Simulation summary

| Formula | Symmetry | System | Method | Remark | Result |
|---|---|---|---|---|---|
| [1-10] asymmetric tilt boundary Σ3(77-2)/(1 1 10) in BCC Mo | - | - | PBEsol + Landauer transport | the same calculation in r2SCAN missed its lab check | specific resistance (resistance × area) 0.892 fΩ m²; mean electron reflectance with the (77-2) grain as the incident side 51.6 %; mean electron reflectance with the (1 1 10) grain as the incident side 53.7 %; Landauer conductance divided by cross-sectional area 0.5900 ×10¹⁵ S/m² |
| the gas-phase dissociative electron attachment e⁻ + GaH2(OH) → GaH(OH) + H⁻ | - | - | ωB97M-V//ωB97X-D3(BJ) | not checked against measurements | E_th (thermochemical, 0 K) 2.57 eV |
| gas-phase dissociative electron attachment e⁻ + SiCl2(OMe) → SiCl(OMe) + Cl⁻ | - | - | PBE0-D3(BJ)//ωB97X-D3(BJ) | not checked against measurements | E_th (thermochemical, 0 K) -0.67 eV |
| a-InGaZnO₄ | - | O atom (bonded to 1 Ga and 2 Zn; to 1 In, 1 Ga and 1 Zn without the defect; 2.18 Å from the defect) at an O vacancy (charge +2; the missing O was bonded to 1 In, 1 Ga and 1 Zn; nearest metals Zn at 2.3 Å, In at 2.6 Å, Ga at 2.7 Å, Zn at 3.2 Å and In at 3.4 Å) | DFT (r2SCAN) | not checked against measurements; a learned potential made the glass; without the cell's charged background, about 0.2 eV higher per unit of positive charge; with the core hole its sign may differ | O 1s XPS binding energy shift (initial-state approximation) referenced to the mean of all O sites in the defect-free film -0.32 eV; initial-state contribution to the O 1s binding energy shift, referenced to the same atom with no defect present 0.10 eV |
| O vacancy near the interface of HfO₂/SiO₂ on the (110) surface of Si | - | in amorphous HfO₂, 0.9 Å from the first SiO₂/HfO₂ interface (interface 2), site coordinated by 3 Hf | HISS | one site in one model; a lower structure may be missing; the same calculation in HSE06 missed its lab check | +2/0 trap level above the silicon valence band edge 0.95 eV |
| gaseous FeS | - | name: iron monosulfide | binary-encounter-Bethe (BEB) theory on Hartree-Fock orbitals with an ωB97M-V threshold | not checked against measurements; Hartree-Fock's electronic state may differ from DFT's | peak electron-impact TICS 6.86 Å²; peak position of the electron-impact ionization cross section 62 eV |
| monoclinic hafnia | P2₁/c | pair made of a N interstitial and a Si dopant on a Hf site, charge +1, C1 symmetry, local vibrational mode: the highest of 4 | DFT (r2SCAN) | - | proportion of the vibrational mode's kinetic energy localised on the nitrogen of the defect 0.54; normalized kinetic energy distribution (KED) weight in the mode for a neighboring O atom 1.42 Å away from the defect's N 0.31; proportion of the vibrational mode's kinetic energy localised on the silicon of the defect 0.06; normalized kinetic energy distribution (KED) weight in the mode for a neighboring O atom 1.49 Å away from the defect's N 0.06 |
| C₂H₆ adsorbate on (021)-oriented C49 TiSi₂ terminated by its Si plane (lattice constants a < c < b) | - | - | detailed balance with unit sticking on rev-vdW-DF2 | this method missed its lab check on binding energies | log10 of the rate constant for desorption in s⁻¹ at 200 °C 11.9; log10 of the rate constant for desorption in s⁻¹ at 300 °C 12.1; log10 of the rate constant for desorption in s⁻¹ at 400 °C 12.2 |
| diamond (carbon) | - | substitutional Mn | hybrid DFT (HSE06) | - | r_min(Mn–C), charge state q = +1 1.75 Å; Mn off-site displacement, q = +1 0.04 Å; r_min(Mn–C), charge state q = 0 1.74 Å; Mn off-site displacement, q = 0 0.03 Å; r_min(Mn–C), charge state q = -1 1.74 Å; Mn off-site displacement, q = -1 0.01 Å |
| non-crystalline Al₂O₃ with 7.2 surface OH groups per square nanometer | - | reaction butanal → C4H7O* + H* (as an enolate), surface cell area 1.11 nm² | rev-vdW-DF2//r2SCAN+rVV10 | r2SCAN+rVV10 missed its lab check on barriers; includes a surface proton's move; one patch of a glass that a learned potential made; the slab has a lower form | activation energy from the adsorbed state 0.98 eV |
| low-cristobalite SiO₂ (101) facet terminated by single silanols at 4.9/nm² | - | C atom (in C9H24N3Zr; bonded to 3 H and C; one of 3 alike) of the adsorbed product of the step O-H* + Zr(NEtMe)4 → O-Zr(NEtMe)3* + HNEtMe, coverage 0.61 × 10¹⁴ cm⁻² | r2SCAN on r2SCAN+rVV10 geometries | the product may have lower forms | net Bader charge of the carbon atom in the ground state 0.03 e; C Bader charge (core-hole state, incl. hole charge) -1.13 e; screening electrons gained by the adsorbate with the core hole (Bader count, which overstates charge transfer) 0.08; highest minus lowest initial-state C 1s core-level shift (CLS) among like atoms 0.23 eV |
| a single Mo adatom on Pd(100) | - | - | DFT (PBEsol) | the same calculation in r2SCAN+rVV10 missed its lab check on barriers; the adatom is metastable, as it's lower once it enters or rearranges the surface; functionals disagree on its spin | surface migration energy by the hopping mechanism, easiest direction 1.859 eV; exchange diffusion barrier with a surface atom 0.160 eV |